Simulation summary

When BaGeO3 (space group I41/a) is calculated with HSE06 hybrid DFT, the calculated minimum direct energy gap is 3.41 eV, the D_calc is 5.67 g/cc and the formation energy with respect to competing phases is 202 meV/atom. Experiment gives BaGeO3 (hexagonal) a density of 4.73 g/cm³. When the (1 0 1) surface plane of InS (indium(II) sulfide) (space group Pnnm) is calculated with r2SCAN meta-GGA, the surface formation energy is 0.38 J m-2. We ran r2SCAN+U on CaO8V3 (space group P21/m) and found that its G is 46 GPa and its E is 110 GPa. When HfO5Sc2 (space group Pnma) is calculated with r2SCAN meta-GGA, the ε∞ is 5.14, the frequency of the lowest Γ-point optical mode is 37 cm-1 and the highest zone-centre vibrational frequency including the LO shift is 738 cm-1. When O12TeW3 (space group P1) is calculated with r2SCAN+U, harmonic, the lowest ω_opt(Γ) (r2SCAN+U, < 0 if imaginary) is 66 cm-1, the ω_max(Γ) (r2SCAN+U, no LO-TO splitting) is 1061 cm-1, the r2SCAN+U frequency of the lowest cell-doubling zone-boundary phonon (imaginary modes listed as negative) is 50 cm-1, the wavenumber of the largest imaginary mode at the r²SCAN+U level (written as negative, 0 if absent) is 0 cm-1, the maximum phonon frequency ω_max calculated with r²SCAN+U is 1062 cm-1 and the r²SCAN+U mean phonon frequency ⟨ω⟩ is 406 cm-1. We ran HSEsol on CdGe2MgP4 (space group I-4) and found that its calculated band gap Eg is 2.05 eV. When B4Mn2W (space group Immm) is calculated with DFT (PBEsol), the largest atom-resolved magnetic moment is 1.58 μB, the μ0M is 0.67 T, the absolute spin polarisation at the Fermi level is 38 % and the ferromagnetic stabilization energy relative to the lowest competing magnetic order is 27 meV per magnetic atom. We ran r2SCAN meta-GGA on the (1 0 5) surface plane of Ag3Zr2 (space group P4/nmm) and found that its surface formation energy is 1.56 J m-2.